Calculated properties

With HISS, we obtain for MgAl3 (I4/mmm) (on the lattice of VAl3) a calculated band gap of 0.00 eV. With DFT-r2SCAN, we obtain for chalcopyrite cadmium germanium arsenide (at 2 GPa) a calculated band gap of 0.27 eV. Experiment gives CdGeAs2 (I-42d) at ambient pressure a band gap of 0.53 eV.